Computed values

Q: What does r2SCAN molecular dynamics give for the recoil ejection of GaCl from the surface of rearranged form of amorphous InGaZnO4 with OH, then modified (OH replaced by Cl: 5.2 per nm²) (kick along the outward normal to the group GaCl as a whole with ligands that it shared with its neighbours, which has 3 Ga-O and 1 Cl-In bonds to the surface and whose Ga lies 3.27 Å below the highest atom, 1.16 nm² cell at 0 K, one trajectory after a recoil of 15.49 eV) (remark: a learned potential made the glass)?
A: The kinetic energy of GaCl along the surface normal at t = 97.3 fs is 3.24 eV, the kinetic energy of GaCl along the surface normal at t = 119.8 fs is 2.42 eV, the kinetic energy of GaCl along the surface normal at t = 145.3 fs is 1.97 eV, the kinetic energy of GaCl along the surface normal at t = 172.3 fs is 1.82 eV and the kinetic energy of GaCl along the surface normal at t = 199.3 fs is 1.78 eV.